DFT results

Molybdenum replacing tantalum in theta-tantalum mononitride was studied in GGA-PBEsol (remark: a doubtful electronic state; not checked against measurements), where its hydrostatic strain-induced shift in formation energy at ΔV/V = -1.5% equals -60 meV, its hydrostatic strain-induced shift in formation energy at ΔV/V = +1.5% equals 57 meV, its strain-induced change in formation energy, (001) biaxial strain of -2% equals -106 meV, its strain-induced change in formation energy, (001) biaxial strain of +2% equals 79 meV, its strain-induced shift in formation energy, uniaxial stress along [100], ε = -1% equals -14 meV and its strain-induced shift in formation energy, uniaxial stress along [100], ε = +1% equals 20 meV.
Within HSE, C on N's site next to a vacancy of Al in wurtzite AlN (space group P63mc) (in its lowest form at each charge) (remark: not checked against measurements) is found to have a ΔE_f (q = -2, E_F = E_VBM) at a hydrostatic volume change ΔV/V_0 = -1.5% of 117 meV, a ΔE_f (q = -2, E_F = E_VBM) at a hydrostatic volume change ΔV/V_0 = +1.5% of -135 meV, a change in defect formation energy at -2% biaxial strain in the (001) plane for charge state -2, with the Fermi level at the VBM of 900 meV, a change in defect formation energy at +2% biaxial strain in the (001) plane for charge state -2, with the Fermi level at the VBM of -1004 meV, a ΔE_form (-1% strain, uniaxial stress ∥ [100], q = -2, E_F at VBM, most stable orientation) of 173 meV and a ΔE_form (+1% strain, uniaxial stress ∥ [100], q = -2, E_F at VBM, most stable orientation) of -181 meV.
Zinc at an interstitial site in silicon (minimum-energy configuration at every charge state) was studied in HSE, where its ΔE_f (q = +1, E_F = E_VBM) at a hydrostatic volume change ΔV/V_0 = -1.5% equals 102 meV, its ΔE_f (q = +1, E_F = E_VBM) at a hydrostatic volume change ΔV/V_0 = +1.5% equals -99 meV, its change in defect formation energy at -2% biaxial strain in the (001) plane for charge state +1, with the Fermi level at the VBM equals 251 meV, its change in defect formation energy at +2% biaxial strain in the (001) plane for charge state +1, with the Fermi level at the VBM equals -16 meV, its change in defect formation energy at -1% strain under uniaxial stress along [110], charge state +1, Fermi level at the VBM equals 111 meV and its change in defect formation energy at +1% strain under uniaxial stress along [110], charge state +1, Fermi level at the VBM equals -3 meV.
Within HSE, the yttrium vacancy in cubic yttria (minimum-energy configuration at every charge state) (remark: not checked against measurements) is found to have a ΔE_f (q = -3, E_F = E_VBM) at a hydrostatic volume change ΔV/V_0 = -1.5% of 194 meV, a ΔE_f (q = -3, E_F = E_VBM) at a hydrostatic volume change ΔV/V_0 = +1.5% of -203 meV, a change in defect formation energy at -2% biaxial strain in the (001) plane, most favorable orientation, charge state -3, Fermi level at the VBM of 108 meV, a change in defect formation energy at +2% biaxial strain in the (001) plane, most favorable orientation, charge state -3, Fermi level at the VBM of -495 meV, a ΔE_form (-1% strain, uniaxial stress ∥ [110], q = -3, E_F at VBM, most stable orientation) of -12 meV and a ΔE_form (+1% strain, uniaxial stress ∥ [110], q = -3, E_F at VBM, most stable orientation) of -127 meV.
Within HSE, a nitrogen–fluorine defect pair (N_{O}–F_{O}) in monoclinic zirconium dioxide (space group P21/c) (minimum-energy configuration at every charge state) (remark: the pair may not be bound; the supercell may bias an open shell's anisotropy; not checked against measurements) is found to have a ΔE_f (q = +3, E_F = E_VBM) at a hydrostatic volume change ΔV/V_0 = -1.5% of 80 meV, a ΔE_f (q = +3, E_F = E_VBM) at a hydrostatic volume change ΔV/V_0 = +1.5% of -109 meV, a change in defect formation energy at -2% biaxial strain in the (001) plane for charge state +3, with the Fermi level at the VBM of -156 meV, a change in defect formation energy at +2% biaxial strain in the (001) plane for charge state +3, with the Fermi level at the VBM of -95 meV, a change in defect formation energy at -1% strain under uniaxial stress along [100], charge state +3, Fermi level at the VBM of -33 meV and a change in defect formation energy at +1% strain under uniaxial stress along [100], charge state +3, Fermi level at the VBM of 26 meV.
A hydrogen–fluorine defect pair (H_{i}–F_{O}) in wurtzite beryllia (minimum-energy configuration at every charge state) was studied in HSE (remark: not checked against measurements), where its ΔE_f (q = -2, E_F = E_VBM) at a hydrostatic volume change ΔV/V_0 = -1.5% equals 327 meV, its ΔE_f (q = -2, E_F = E_VBM) at a hydrostatic volume change ΔV/V_0 = +1.5% equals -326 meV, its change in defect formation energy at -2% biaxial strain in the (001) plane for charge state -2, with the Fermi level at the VBM equals 252 meV, its change in defect formation energy at +2% biaxial strain in the (001) plane for charge state -2, with the Fermi level at the VBM equals -583 meV, its ΔE_form (-1% strain, uniaxial stress ∥ [100], q = -2, E_F at VBM, most stable orientation) equals 56 meV and its ΔE_form (+1% strain, uniaxial stress ∥ [100], q = -2, E_F at VBM, most stable orientation) equals -111 meV.
A boron-on-nitrogen antisite in c-boron nitride (minimum-energy configuration at every charge state) was studied in HSE (remark: the spin is unsure; not checked against measurements), where its formation energy relative to the unstrained crystal at -1.5% hydrostatic volume strain, defect charge 0 equals 170 meV, its formation energy relative to the unstrained crystal at +1.5% hydrostatic volume strain, defect charge 0 equals -169 meV, its change in defect formation energy at -2% biaxial strain in the (001) plane, most favorable orientation, charge state 0 equals 158 meV, its change in defect formation energy at +2% biaxial strain in the (001) plane, most favorable orientation, charge state 0 equals -437 meV, its change in defect formation energy at -1% strain under uniaxial stress along [110] for charge state 0, most favorable orientation equals 73 meV and its change in defect formation energy at +1% strain under uniaxial stress along [110] for charge state 0, most favorable orientation equals -142 meV.
Rh on Al's site in Al (space group Fm-3m) was studied in GGA-PBEsol (remark: this method missed its lab check), where its hydrostatic strain-induced shift in formation energy at ΔV/V = -1.5% equals -71 meV, its hydrostatic strain-induced shift in formation energy at ΔV/V = +1.5% equals 73 meV, its strain-induced change in formation energy, (111) biaxial strain of -2% equals -82 meV, its strain-induced change in formation energy, (111) biaxial strain of +2% equals 112 meV, its strain-induced shift in formation energy, uniaxial stress along [100], ε = -1% equals -9 meV and its strain-induced shift in formation energy, uniaxial stress along [100], ε = +1% equals 22 meV.
A vacancy–aluminum defect pair (V_{N}–Al_{Si}) in beta-silicon nitride (minimum-energy configuration at every charge state) was studied in HSE (remark: the supercell may bias an open shell's anisotropy; not checked against measurements), where its ΔE_f (q = -1, E_F = E_VBM) at a hydrostatic volume change ΔV/V_0 = -1.5% equals 37 meV, its ΔE_f (q = -1, E_F = E_VBM) at a hydrostatic volume change ΔV/V_0 = +1.5% equals -51 meV, its change in defect formation energy at -2% biaxial strain in the (001) plane for charge state -1, with the Fermi level at the VBM equals -11 meV, its change in defect formation energy at +2% biaxial strain in the (001) plane for charge state -1, with the Fermi level at the VBM equals -140 meV, its ΔE_form (-1% strain, uniaxial stress ∥ [100], q = -1, E_F at VBM, most stable orientation) equals -55 meV and its ΔE_form (+1% strain, uniaxial stress ∥ [100], q = -1, E_F at VBM, most stable orientation) equals -116 meV.
Within HSE, N on O's site in HfZrO4 (space group Pc) (an ordered alloy, in its lowest form at each charge) (remark: not checked against measurements) is found to have a ΔE_f (q = +1, E_F = E_VBM) at a hydrostatic volume change ΔV/V_0 = -1.5% of 96 meV, a ΔE_f (q = +1, E_F = E_VBM) at a hydrostatic volume change ΔV/V_0 = +1.5% of -100 meV, a change in defect formation energy at -2% biaxial strain in the (001) plane for charge state +1, with the Fermi level at the VBM of 99 meV, a change in defect formation energy at +2% biaxial strain in the (001) plane for charge state +1, with the Fermi level at the VBM of -118 meV, a change in defect formation energy at -1% strain under uniaxial stress along [100], charge state +1, Fermi level at the VBM of -20 meV and a change in defect formation energy at +1% strain under uniaxial stress along [100], charge state +1, Fermi level at the VBM of 16 meV.
Within HSE, sulfur replacing oxygen in m-hafnia (minimum-energy configuration at every charge state) (remark: not checked against measurements) is found to have a ΔE_f (q = +2, E_F = E_VBM) at a hydrostatic volume change ΔV/V_0 = -1.5% of 122 meV, a ΔE_f (q = +2, E_F = E_VBM) at a hydrostatic volume change ΔV/V_0 = +1.5% of -152 meV, a change in defect formation energy at -2% biaxial strain in the (001) plane for charge state +2, with the Fermi level at the VBM of 334 meV, a change in defect formation energy at +2% biaxial strain in the (001) plane for charge state +2, with the Fermi level at the VBM of -408 meV, a change in defect formation energy at -1% strain under uniaxial stress along [100], charge state +2, Fermi level at the VBM of 3 meV and a change in defect formation energy at +1% strain under uniaxial stress along [100], charge state +2, Fermi level at the VBM of -8 meV.
Rhenium replacing nickel in B2 nickel monoaluminide (space group Pm-3m) was studied in GGA-PBEsol (remark: not checked against measurements), where its hydrostatic strain-induced shift in formation energy at ΔV/V = -1.5% equals 101 meV, its hydrostatic strain-induced shift in formation energy at ΔV/V = +1.5% equals -95 meV, its strain-induced change in formation energy, (001) biaxial strain of -2% equals 72 meV, its strain-induced change in formation energy, (001) biaxial strain of +2% equals -119 meV, its strain-induced shift in formation energy, uniaxial stress along [100], ε = -1% equals 11 meV and its strain-induced shift in formation energy, uniaxial stress along [100], ε = +1% equals -16 meV.